DFT results

1. gas-phase reaction WBr6 + H2O → WBr5(OH) + HBr: CCSD(T)//PBE0-D3(BJ) (remark: not checked against measurements; the barrier from the reactants' complex may be much higher) one-step activation enthalpy at 298 K relative to the separated reactants 80.0 kJ/mol
2. Sc/Ta-codoped ZrO<sub>2</sub> in the antipolar Pbca phase, 6.25 cation% Sc and 6.25 cation% Ta, 0 GPa, Zr<sub>28</sub>Sc<sub>2</sub>Ta<sub>2</sub>O<sub>64</sub> quasirandom supercell, single configuration: DFT-r2SCAN (remark: not checked against measurements) energy difference from the polar Pca2_1 phase, E − E(Pca2_1) -8.8 meV per formula unit